First-principles data

CoPt$_2$Cu$_3$ in Pmmm, +1.5% biaxial strain parallel to (001), zero out-of-plane strain / PBEsol+DMFT / max. long-lived d moment (PM state) 1.491 μ_B / largest instantaneous d-shell moment m$_{inst}$ 1.855 μ_B / quasi-particle mass in units of the bare band mass 2.669
Mg$_4$RuCu$_3$ in P4/mmm / PBEsol+DMFT / max. long-lived d moment (PM state) 0.115 μ_B / largest instantaneous d-shell moment m$_{inst}$ 1.266 μ_B / quasi-particle mass in units of the bare band mass 1.089
VRu$_8$ in I4/mmm, in the VNi$_8$ lattice / PBEsol+DMFT / max. long-lived d moment (PM state) 0.146 μ_B / largest instantaneous d-shell moment m$_{inst}$ 1.763 μ_B / quasi-particle mass in units of the bare band mass 1.148
Hf2NbAl in Cmcm / PBEsol+DMFT / max. long-lived d moment (PM state) 0.164 μ_B / largest instantaneous d-shell moment m$_{inst}$ 1.736 μ_B / quasi-particle mass in units of the bare band mass 1.067
Mg$_2$Sc$_2$Ti in I4/mmm, [001]–[110] shear strain: +2.25% / PBEsol+DMFT / max. long-lived d moment (PM state) 0.255 μ_B / largest instantaneous d-shell moment m$_{inst}$ 1.707 μ_B / quasi-particle mass in units of the bare band mass 1.106
W3MoCu2Al10 in P4/mmm, +1% biaxial strain in the (001) plane / PBEsol+DMFT / max. long-lived d moment (PM state) 0.113 μ_B / largest instantaneous d-shell moment m$_{inst}$ 1.688 μ_B / quasi-particle mass in units of the bare band mass 1.027
wolframite-type NiMoO4 in P2/c, at 10 GPa / PBEsol+DMFT / max. long-lived d moment (PM state) 1.804 μ_B / largest instantaneous d-shell moment m$_{inst}$ 1.865 μ_B
Nb$_3$C$_4$ in Immm / PBEsol+DMFT / max. long-lived d moment (PM state) 0.059 μ_B / largest instantaneous d-shell moment m$_{inst}$ 1.664 μ_B / quasi-particle mass in units of the bare band mass 1.054
Na2MnSiSe4 in P-4 / PBEsol+DMFT / max. long-lived d moment (PM state) 4.792 μ_B / largest instantaneous d-shell moment m$_{inst}$ 4.814 μ_B
V in Im$\bar{3}$m / PBEsol+DMFT / max. long-lived d moment (PM state) 0.331 μ_B / largest instantaneous d-shell moment m$_{inst}$ 1.928 μ_B / quasi-particle mass in units of the bare band mass 1.344
Mn3GaVSe8 in R3m, +0.5% biaxial strain in the (0001) plane / PBEsol+DMFT / max. long-lived d moment (PM state) 2.429 μ_B / largest instantaneous d-shell moment m$_{inst}$ 2.856 μ_B
FePt5 in C2/m, +2% biaxial strain in the (100) plane, other dimensions held / PBEsol+DMFT / max. long-lived d moment (PM state) 2.906 μ_B / largest instantaneous d-shell moment m$_{inst}$ 3.039 μ_B
Fe$_3$S$_4$ in R$\bar{3}$m, in the Bi$_3$S$_4$ lattice / PBEsol+DMFT / max. long-lived d moment (PM state) 2.589 μ_B / largest instantaneous d-shell moment m$_{inst}$ 2.859 μ_B
Mn$_3$CoNi$_{12}$ in P4/mmm / PBEsol+DMFT / max. long-lived d moment (PM state) 3.475 μ_B / largest instantaneous d-shell moment m$_{inst}$ 3.648 μ_B
MnCo$_4$Al$_5$ in P4/mmm / PBEsol+DMFT / max. long-lived d moment (PM state) 1.994 μ_B / largest instantaneous d-shell moment m$_{inst}$ 2.594 μ_B
ZrMnNi$_4$Te$_6$ in Pm / PBEsol+DMFT / max. long-lived d moment (PM state) 3.496 μ_B / largest instantaneous d-shell moment m$_{inst}$ 3.671 μ_B
VZnGa$_2$ in I$\bar{4}$m2 / PBEsol+DMFT / max. long-lived d moment (PM state) 0.484 μ_B / largest instantaneous d-shell moment m$_{inst}$ 1.999 μ_B / quasi-particle mass in units of the bare band mass 1.450
orthorhombic perovskite CaVO$_3$, under an applied pressure of 4 GPa / PBEsol+DMFT / max. long-lived d moment (PM state) 0.422 μ_B / largest instantaneous d-shell moment m$_{inst}$ 1.574 μ_B / quasi-particle mass in units of the bare band mass 1.678
ScV2Si4 in I4/mmm, at 8 GPa / PBEsol+DMFT / max. long-lived d moment (PM state) 0.186 μ_B / largest instantaneous d-shell moment m$_{inst}$ 1.807 μ_B / quasi-particle mass in units of the bare band mass 1.156
Ba2Ag2TiSe4S in Cm / PBEsol+DMFT / max. long-lived d moment (PM state) 0.093 μ_B / largest instantaneous d-shell moment m$_{inst}$ 1.451 μ_B / quasi-particle mass in units of the bare band mass 1.112
FeZn$_5$ in Cmmm, in the FeNi$_5$ lattice / PBEsol+DMFT / max. long-lived d moment (PM state) 0.938 μ_B / largest instantaneous d-shell moment m$_{inst}$ 1.736 μ_B / quasi-particle mass in units of the bare band mass 2.596
LiNi$_4$Sb$_2$ in R$\bar{3}$m / PBEsol+DMFT / max. long-lived d moment (PM state) 0.111 μ_B / largest instantaneous d-shell moment m$_{inst}$ 0.994 μ_B / quasi-particle mass in units of the bare band mass 1.483
Ba$_3$SrRh$_2$O$_9$ in P$\bar{3}$m1, under an applied pressure of 6 GPa / PBEsol+DMFT / max. long-lived d moment (PM state) 1.108 μ_B / largest instantaneous d-shell moment m$_{inst}$ 1.765 μ_B
Ru$_3$Pd$_3$Al$_5$Sn in Cmm2, biaxial ε$_∥$ = +1%, (001) plane / PBEsol+DMFT / max. long-lived d moment (PM state) 0.038 μ_B / largest instantaneous d-shell moment m$_{inst}$ 1.374 μ_B / quasi-particle mass in units of the bare band mass 1.052